Compound; Space group; Case; Theory; Remark; Result
HfTaB2; P4/mmm; (110) surface, 7.0 Å film; LDA; doubtful; density of electronic states g(E) within roughly 0.2 eV on either side of the Fermi level 0.699 states/eV per atom
rhombohedral C2 Hf1 Zr1; No. 166; (10-10) face, 3.8 Å thick film; PBEsol; -; ionization energy 3.63 eV